Calculated properties

compound	symmetry	theory	result
Zr2Co2Zn	P4/mbm	r2SCAN	states at the Fermi level per eV per atom of its element (Zr 4d) 0.73; states at the Fermi level per eV per atom of its element (Co 3d) 0.42; states at the Fermi level per eV per atom of its element (Zn 3d) 0.012
BiMn2PtO8	Cmmm	r²SCAN+U	states at the Fermi level per eV per atom of its element (Bi 6s) 0.028; states at the Fermi level per eV per atom of its element (Bi 6p) 0.013; states at the Fermi level per eV per atom of its element (Mn 3d) 0.24; states at the Fermi level per eV per atom of its element (Pt 5d) 0.050; states at the Fermi level per eV per atom of its element (O 2p) 0.055
AuInZr2	I4/mmm	r2SCAN	states at the Fermi level per eV per atom of its element (Zr 4d) 1.08; states at the Fermi level per eV per atom of its element (Au 5d) 0.15; states at the Fermi level per eV per atom of its element (In 5s) 0.019; states at the Fermi level per eV per atom of its element (In 5p) 0.32
As2MnNi	Pmn2_1	r2SCAN	states at the Fermi level per eV per atom of its element (Mn 3d) 0.43; states at the Fermi level per eV per atom of its element (Ni 3d) 0.52; states at the Fermi level per eV per atom of its element (As 4s) 0.044; states at the Fermi level per eV per atom of its element (As 4p) 0.31